Task: estimate the r2SCAN+D3(BJ) result for Cd2 Hg1 O3 in Cc.
Answer: average distance between Hg and its 2 nearest neighbours 2.108 Å and average distance between Cd and its 2 nearest neighbours 2.246 Å

Q: What does DFT (r2SCAN) give for Tl4CdHgSe4 in P2/m?
A: The average distance between Hg and its 2 nearest neighbours is 2.470 Å and the average distance between Cd and its 2 nearest neighbours is 2.474 Å.